First-principles data

1. NaSrAlH6 in F-43m, cubic: r²SCANh calculated band gap E_g 3.81 eV
2. MgIn2GeN4 in I-4, tetragonal: PET-MAD-S 1.6 (machine-learned potential) volume per atom 13.6 Å^3/atom
3. RbAuC2 in P4/mmm, tetragonal, -3% uniaxial strain along [001]: WC total energy per atom referenced to zero strain 33.94 meV/atom, uniaxial tensile stress (negative in compression) -14.98 GPa
4. MnZn3Se4 in P-42m, tetragonal: PBEsol volume per atom 22.7 Å^3/atom